DFT results

* tetragonal Zr2ZnAl (P4/mmm): r²SCAN formation energy per atom -0.4 eV per atom